| Formula | Symmetry | Case | Theory | Result |
|---|---|---|---|---|
| Sc2NbRu5Si2 | P4/mbm | 99Ru Mössbauer spectrum | DFT (r2SCAN) | average isomer shift relative to Ru metal -0.24 mm/s |
| PdAgAuBi | F-43m | 197Au Mössbauer spectrum | DFT (r2SCAN) | Au quadrupole splitting 0.00 mm/s |
| PaTaMn2H6 | R-3m | - | DFT (r2SCAN) | magnetic moment per atom 0.00 μB/atom |
| TlBaMoF6 | P-31c | - | r2SCAN+U | shortest Mo–F bond length 2.07 Å; shortest Ba–F bond length 2.67 Å; shortest Tl–F bond length 2.72 Å |